First-principles data

Formula	Space group	Case	Theory	Density of states within about 0.4 eV of the Fermi energy [states/eV per atom]
CaLaPd$_5$As$_2$	P4/mmm	neutral native palladium interstitial, 36-atom simulation cell	PBEsol	0.378